Computed values

calcium hafnium vanadium antimonide (Ca2HfVSb4) (P2/m) was studied in r2SCAN, where its magnetization M equals 0.22 Bohr magnetons per atom. magnesium lead tin sulfide (MgPb3SnS5) (R3m) was studied in TASK, where its harmonic average of the effective mass of holes over crystal directions equals 0.223 mₑ. the Mg-Y-Al compound Mg3Y4Al (P4/mmm) was studied in rSCAN, where its formation energy per atom equals -0.23 eV atom⁻¹. rubidium lead zinc fluoride (Rb2PbZnF6) (Fm-3m) was studied in PBEsol, where its single-crystal elastic constant C44 equals 11.54 GPa, its Poisson's ratio νH in the Hill approximation equals 0.357, its longitudinal wave velocity of the polycrystalline aggregate equals 4.002 km s⁻¹, its transverse wave speed cT in a polycrystalline solid equals 1.888 km s⁻¹ and its Debye temperature ΘD from the average sound velocity equals 244.3 K.